First-principles data

Q: What does r2SCAN-L give for trigonal CdSn2Se2Te (space group P3m1) ((0001) plane strained biaxially by +1.5%)?
A: The strain energy is 2.859 meV per atom and the ⟨σ∥⟩ (tension positive) is 1.031 GPa.